Crystal	Space group	Case	Method	Transition level ε(0/2+) measured from the VBM [eV]	Transition level ε(0/2+) measured down from the CBM [eV]	Transition level ε(2-/0) measured from the VBM [eV]	Transition level ε(2-/0) measured down from the CBM [eV]
ZrS$_2$	P6$_3$mc	vacancy on the Zr sublattice	DFT-HSE06	0.46	1.33	1.27	0.52